When bulk Ca3N2 (α, anti-bixbyite, Ia-3) is measured, the band gap is 1.55 eV. HSE06 gives the (10-11) surface of Ca3N2 (P-3m1) (8.9 Å film) a calculated E_g (direct) of 1.667 eV. r²SCAN predicts that PdNiAgIn₂ (#156) has an a of 4.374 Å, a c of 5.454 Å, a ρ of 9.235 g/cc, an average nearest-neighbour interatomic distance of 2.650 Å and a mean Ag–neighbor distance (11 nearest neighbors) of 2.878 Å. TM gives Hf₇TiC₂N₂ (#25) a DOS within ~0.4 eV of E_F of 0.487 states/eV per atom. rev-vdW-DF2 predicts that 1T-niobium disulphide has a DOS within ~0.4 eV of E_F of 0.522 states/eV per atom.